Calculated properties

## MgNi4Ga8 [I4/mmm]
r2SCAN meta-GGA results
ΔH_f: -0.27 eV atom⁻¹

## NaTmGe2O6 [C2/c]
r2SCAN meta-GGA results
ΔH_f: -2.47 eV atom⁻¹

## RbGdZnSe3 [Cmcm]
r²SCAN+rVV10 results
ΔH_f: -1.62 eV atom⁻¹

## KNaVSe3 [C2/c]
r²SCAN+rVV10 results
ΔH_f: -1.13 eV atom⁻¹